DFT results

Calculations on the (112̄0) ordered InP₀.₈As₀.₂ surface (No. 166) (t_film = 5.8 Å) with r2SCAN yield a surface energy of 0.82 J/m².

With HSE06, we obtain for C substituting for O in α-SnO (P4/nmm) (1 in 16) (remark: doubtful: it includes the strain energy of another functional's geometry) a substitution energy of 6.22 eV.

With MACE-MPA-0 (machine-learned potential), we obtain for the (100) RuCoNiAl surface (No. 119) (t_film = 3.6 Å) a surface energy of 2.19 J/m².

With HSE06, we obtain for CaTlSCl (No. 160) a theoretical band gap of 3.28 eV.

With r2SCAN, we obtain for a neutral O vacancy (next to 1 Pt and 2 Sn) in a sheet of SnPt₂O₆ (27-atom simulation cell) a theoretical widest gap near the Fermi level of 1.579 eV and a theoretical gap between filled and empty levels of 1.579 eV.

Calculations on a Ca substitutional on La in LaZnSbS (No. 166) (1 of 8 replaced) with AM05 yield a theoretical gap between filled and empty levels of 0.000 eV.

With r2SCAN+D4, we obtain for a neutral P vacancy (site 3 of 8) in ordered In₀.₂₅Ga₀.₆₂₅Al₀.₁₂₅P (No. 156) (48-atom simulation cell) a net spin moment of the cell of 1 μB and a largest spin moment on one atom of 0.161 μB.

Calculations on a (112̄0) surface slab of RbNaTlBi (slab thickness of about 11 Å, surface indexed in the ordered cell) with HSE12s yield a theoretical smallest direct gap of 1.020 eV.